CaMg2P2O8 [P-3], (10-11) surface, 7.7 Å film by AM05 => electron affinity 1.6 eV
MgZrCo [Cmcm], (110) surface, 12.4 Å film by rVV10 => density of states within about 0.2 eV of the Fermi level 0.831 states/eV per atom